With DFT-PBEsol, we obtain for a neutral Zr-on-Ta antisite in Zr3TaC4 in R-3m (32-atom cell) a N(E) within ~0.4 eV of E_F of 0.209 states/eV per atom.
Calculations on Fe in #225 with DFT (r2SCAN) (remark: doubtful) yield a N(E) within ~0.4 eV of E_F of 1.563 states/eV per atom.
With DFT-PBE, we obtain for substitutional hafnium on the niobium site in Nb2AlC MAX phase (1/16 substitution) a N(E) within ~0.4 eV of E_F of 0.370 states/eV per atom.
Calculations on ordered Sn0.5Ge0.25Si0.25 in #160 with SCAN yield a N(E) within ~0.4 eV of E_F of 0.181 states/eV per atom.
With DFT-PBE, we obtain for a neutral Ir vacancy in fcc Ir in Fm-3m (27-atom cell) (remark: doubtful: the average over energy may be far from the value at the Fermi level itself, and can even change the other way) a N(E) within ~0.4 eV of E_F of 0.990 states/eV per atom.
Calculations on TaWN2 in Pmm2 with DFT-PBEsol yield a N(E) within ~0.4 eV of E_F of 0.383 states/eV per atom.
Calculations on CoCu2Al in #99 with DFT-PBEsol yield a N(E) within ~0.4 eV of E_F of 0.557 states/eV per atom, a degree of spin polarisation around E_F of -2.38 % and a largest local magnetic moment (spin contribution) of 0.232 μ_B.
With DFT-PBE, we obtain for a neutral missing molybdenum atom (9-fold site) in ordered VMo4Ge1.5Si1.5 in #5 (calculated in a cell of 32 atoms) a N(E) within ~0.4 eV of E_F of 0.686 states/eV per atom.
With DFT (LDA), we obtain for a neutral missing silicon atom (site 3 of 3) in ordered Sn0.125Si0.375Ge0.5 in #156 (calculated in a cell of 32 atoms) a N(E) within ~0.4 eV of E_F of 0.186 states/eV per atom.
With DFT-PBEsol, we obtain for a neutral missing oxygen atom (site 8 of 8) in NbWTi2O8 in #8 (calculated in a cell of 36 atoms) a N(E) within ~0.4 eV of E_F of 0.257 states/eV per atom.
With DFT (LDA), we obtain for PdPb2 in #140 a N(E) within ~0.4 eV of E_F of 0.477 states/eV per atom.
Calculations on a neutral interstitial helium atom in Na2NBr in #187 (calculated in a cell of 32 atoms) with AM05 yield a N(E) within ~0.4 eV of E_F of 0.314 states/eV per atom.
With DFT (r2SCAN), we obtain for substitutional boron on the nitrogen site (next to 4 Nb and 2 Ta) in ordered Ta0.5Nb0.5N in #44 (12.5% B substitution) (remark: doubtful) a N(E) within ~0.4 eV of E_F of 0.335 states/eV per atom.
With DFT-PBE, we obtain for ordered W0.5Mo0.5N in #156 a N(E) within ~0.4 eV of E_F of 0.385 states/eV per atom.
Calculations on substitutional molybdenum on the cobalt site in ZrCo2 in #227 (6.25% Mo substitution) with DFT (LDA) yield a N(E) within ~0.4 eV of E_F of 1.225 states/eV per atom.
With rSCAN, we obtain for ordered W0.5Mo0.5C in #25 a N(E) within ~0.4 eV of E_F of 0.173 states/eV per atom.
Calculations on substitutional arsenic on the sulfur site (site 2 of 4) in ordered W0.75Mo0.25STe in #6 (1/8 substitution) with DFT (r2SCAN) yield a N(E) within ~0.4 eV of E_F of 0.235 states/eV per atom.
Calculations on neutral antisite gallium on the lutetium sublattice in ordered LuAl0.5Ga0.5B4 in #38 (calculated in a cell of 24 atoms) with DFT-PBEsol yield a N(E) within ~0.4 eV of E_F of 0.159 states/eV per atom.
With DFT (LDA), we obtain for a freestanding sheet of LaTe3 a N(E) within ~0.4 eV of E_F of 0.721 states/eV per atom.
Calculations on an orthorhombic NiGe(0 1 0) slab in #62 (film thickness 3.4 Å) with WC yield a N(E) within ~0.4 eV of E_F of 0.711 states/eV per atom.
Calculations on a neutral missing zinc atom (next to 4 Cd, 4 Pt and 4 Zn) in LiPt3CdZn3 in #115 (calculated in a cell of 32 atoms) with DFT (LDA) yield a N(E) within ~0.4 eV of E_F of 0.341 states/eV per atom.
Calculations on NbMoCo6 in #187 with DFT (r2SCAN) (remark: doubtful: a missing or small moment may come from starting with too little spin, or none) yield a N(E) within ~0.4 eV of E_F of 0.875 states/eV per atom.
Calculations on a neutral interstitial carbon atom in ordered Zr0.5Ti0.5H in #47 (calculated in a cell of 32 atoms) with DFT-PBE yield a N(E) within ~0.4 eV of E_F of 0.528 states/eV per atom.
Calculations on substitutional gold on the cobalt site in Fe2CoNi in #123 (12.5% Au substitution) with DFT-PBEsol yield a N(E) within ~0.4 eV of E_F of 1.021 states/eV per atom, a degree of spin polarisation around E_F of -30.20 %, a net magnetic moment of the simulation cell (spin only) of 55.85 μ_B and a largest local magnetic moment (spin contribution) of 2.555 μ_B.